Calculated properties

wurtzite GaN, K at the Ga position (K$_\text{Ga}$), charge 0, spin 1, about Cs symmetry, nucleus: K with 5 N at 2.35 to 3.05 Å, part of the defect, 2.35 Å from the atom with the most spin | PBEsol on HSE06 geometries (remark: the isotropic part lacks core polarization) | isotropic hyperfine constant a$_{iso}$ of potassium-39 -3.74 MHz | anisotropic ³⁹K hyperfine constant b (A∥ = a + 2b) 2.29 MHz